Q: What does transition-state theory on RPBE with PBEsol's prefactor give for a single Ru adatom at a triangular-microfacet step edge (B step) on the (111) face of Pt (remark: the same calculation in r2SCAN+rVV10 missed its lab check on barriers)?
A: The jump rate per path parallel to the step at its foot, 25 °C is 940 s⁻¹, the jump rate per path parallel to the step at its foot, 100 °C is 71000 s⁻¹, the jump rate per path parallel to the step at its foot, 250 °C is 9.9e+06 s⁻¹ and the jump rate per path parallel to the step at its foot, 400 °C is 1.5e+08 s⁻¹.

Q: What does transition-state theory on PBEsol with r2SCAN+rVV10's prefactor give for an Al monomer at an A step, the kind with square microfacets, on Al(111) (remark: the same calculation in r2SCAN+rVV10 missed its lab check on barriers)?
A: The jump rate per path parallel to the step at its foot, 25 °C is 6.8e+06 s⁻¹, the jump rate per path parallel to the step at its foot, 100 °C is 1.1e+08 s⁻¹, the jump rate per path parallel to the step at its foot, 250 °C is 2.4e+09 s⁻¹ and the jump rate per path parallel to the step at its foot, 400 °C is 1.4e+10 s⁻¹.

Q: What does transition-state theory on r2SCAN+rVV10 give for a single Cu adatom at a B step (with a triangular microfacet), with Ta in every second site of its edge, of Cu(111) (remark: this method missed its lab check on barriers; the adatom is metastable, as it's lower once it enters or rearranges the surface; the added element's arrangement is assumed)?
A: The jump rate per path parallel to the step at its foot, 25 °C is 9.6 s⁻¹, the jump rate per path parallel to the step at its foot, 100 °C is 1900 s⁻¹, the jump rate per path parallel to the step at its foot, 250 °C is 820000 s⁻¹ and the jump rate per path parallel to the step at its foot, 400 °C is 2.4e+07 s⁻¹.

Task: estimate the transition-state theory on r2SCAN+rVV10 result for one adsorbed Au atom at a B-type step (triangular, {111}-like step face) on Au(111) (remark: this method missed its lab check on barriers).
Answer: jump rate per path parallel to the step at its foot, 25 °C 580000 s⁻¹, jump rate per path parallel to the step at its foot, 100 °C 1.1e+07 s⁻¹, jump rate per path parallel to the step at its foot, 250 °C 3.3e+08 s⁻¹ and jump rate per path parallel to the step at its foot, 400 °C 2.2e+09 s⁻¹

Q: What does transition-state theory on RPBE with PBEsol's prefactor give for a single Ru adatom at a B step of stepped Ru(0001) (triangular microfacet, every third step-edge site being W) (remark: the same calculation in r2SCAN+rVV10 missed its lab check on barriers; the added element's arrangement is assumed)?
A: The jump rate per path parallel to the step at its foot, 25 °C is 1.6 s⁻¹, the jump rate per path parallel to the step at its foot, 100 °C is 420 s⁻¹, the jump rate per path parallel to the step at its foot, 250 °C is 240000 s⁻¹ and the jump rate per path parallel to the step at its foot, 400 °C is 8.1e+06 s⁻¹.

Task: estimate the transition-state theory on RPBE with PBEsol's prefactor result for a single Rh adatom at an A step (with a square microfacet), with W in every second site of its edge, of Rh(111) (remark: the same calculation in r2SCAN+rVV10 missed its lab check on barriers; the added element's arrangement is assumed).
Answer: jump rate per path parallel to the step at its foot, 25 °C 9.9e-07 s⁻¹, jump rate per path parallel to the step at its foot, 100 °C 0.0055 s⁻¹, jump rate per path parallel to the step at its foot, 250 °C 100 s⁻¹ and jump rate per path parallel to the step at its foot, 400 °C 24000 s⁻¹

Task: estimate the transition-state theory on r2SCAN+rVV10 result for a stepped Mo(110) surface with a single Sb adatom at a close-packed step (remark: this method missed its lab check on barriers; the slab's magnetism may be an artefact).
Answer: jump rate per path parallel to the step at its foot, 25 °C 1900 s⁻¹, jump rate per path parallel to the step at its foot, 100 °C 120000 s⁻¹, jump rate per path parallel to the step at its foot, 250 °C 1.4e+07 s⁻¹ and jump rate per path parallel to the step at its foot, 400 °C 1.9e+08 s⁻¹

Q: What does transition-state theory on PBEsol with r2SCAN+rVV10's prefactor give for a single Ir adatom at a B-type step on Ir(111) with Ge in every other edge site (remark: the same calculation in r2SCAN+rVV10 missed its lab check on barriers; the adatom is metastable, as it's lower once it enters or rearranges the surface; the added element's arrangement is assumed)?
A: The jump rate per path parallel to the step at its foot, 25 °C is 5.5e-05 s⁻¹, the jump rate per path parallel to the step at its foot, 100 °C is 0.12 s⁻¹, the jump rate per path parallel to the step at its foot, 250 °C is 830 s⁻¹ and the jump rate per path parallel to the step at its foot, 400 °C is 110000 s⁻¹.

Q: What does transition-state theory on r2SCAN+rVV10 with RPBE's prefactor give for a single Ru adatom at a triangular-microfacet step edge (B step) on the (111) face of Ni (remark: this method missed its lab check on barriers; the adatom is metastable, as it's lower once it enters or rearranges the surface)?
A: The jump rate per path parallel to the step at its foot, 25 °C is 11000 s⁻¹, the jump rate per path parallel to the step at its foot, 100 °C is 520000 s⁻¹, the jump rate per path parallel to the step at its foot, 250 °C is 3.9e+07 s⁻¹ and the jump rate per path parallel to the step at its foot, 400 °C is 4.3e+08 s⁻¹.

Task: estimate the transition-state theory on r2SCAN+rVV10 with RPBE's prefactor result for a single adatom of Cu at a step of type A (square microfacet) on Co(0001) (remark: this method missed its lab check on barriers).
Answer: jump rate per path parallel to the step at its foot, 25 °C 3.2e+08 s⁻¹, jump rate per path parallel to the step at its foot, 100 °C 2e+09 s⁻¹, jump rate per path parallel to the step at its foot, 250 °C 1.7e+10 s⁻¹ and jump rate per path parallel to the step at its foot, 400 °C 5.6e+10 s⁻¹

Q: What does transition-state theory on r2SCAN+rVV10 with PBEsol's prefactor give for a single Pd adatom at an A step (with a square microfacet) of Pd(111) (remark: this method missed its lab check on barriers; the slab's magnetism may be an artefact)?
A: The jump rate per path parallel to the step at its foot, 25 °C is 72000 s⁻¹, the jump rate per path parallel to the step at its foot, 100 °C is 2.5e+06 s⁻¹, the jump rate per path parallel to the step at its foot, 250 °C is 1.4e+08 s⁻¹ and the jump rate per path parallel to the step at its foot, 400 °C is 1.4e+09 s⁻¹.

Task: estimate the transition-state theory on PBEsol result for a stepped Ta(110) surface with a single Ru adatom at a close-packed step (remark: the same calculation in r2SCAN+rVV10 missed its lab check on barriers).
Answer: jump rate per path parallel to the step at its foot, 25 °C 440 s⁻¹, jump rate per path parallel to the step at its foot, 100 °C 38000 s⁻¹, jump rate per path parallel to the step at its foot, 250 °C 6e+06 s⁻¹ and jump rate per path parallel to the step at its foot, 400 °C 1e+08 s⁻¹

Task: estimate the transition-state theory on PBEsol with r2SCAN+rVV10's prefactor result for one adsorbed Ag atom at a B-type step (triangular, {111}-like step face) on Ag(111) (remark: the same calculation in r2SCAN+rVV10 missed its lab check on barriers).
Answer: jump rate per path parallel to the step at its foot, 25 °C 2.7e+06 s⁻¹, jump rate per path parallel to the step at its foot, 100 °C 3.9e+07 s⁻¹, jump rate per path parallel to the step at its foot, 250 °C 8.2e+08 s⁻¹ and jump rate per path parallel to the step at its foot, 400 °C 4.4e+09 s⁻¹

Q: What does transition-state theory on r2SCAN+rVV10 give for a stepped W(110) surface with a single Rh adatom at a close-packed step (remark: this method missed its lab check on barriers; the slab's magnetism may be an artefact)?
A: The jump rate per path parallel to the step at its foot, 25 °C is 620 s⁻¹, the jump rate per path parallel to the step at its foot, 100 °C is 55000 s⁻¹, the jump rate per path parallel to the step at its foot, 250 °C is 9.2e+06 s⁻¹ and the jump rate per path parallel to the step at its foot, 400 °C is 1.6e+08 s⁻¹.